First-principles data

NbMoSe₂S₂ in P3m1, no. 156, ordered, space group P3m1, 20% unlike pairs by r2SCAN+D3(BJ)-ATM+SOC (remark: doubtful: it includes the strain energy of another functional's geometry) → energy relative to the P3m1 ordering with 40% unlike pairs -9.124 meV/atom
Sn₂CGe in R3m, no. 160 by SevenNet-0 (machine-learned potential) (remark: doubtful: it relaxed to a cell whose proportions differ from the given one's by over 8%) → min. optical phonon freq. at Γ (imag. as negative) 55.03 cm⁻¹
xenotime-type scandium(III) phosphate, (001) plane strained biaxially by +1% by rSCAN (remark: doubtful) → electron band mass 4.73 m0
MnFePtNi in Pmmm by DFT (LDA) (remark: doubtful: it includes the strain energy of another functional's geometry) → formation energy 0.07 eV/atom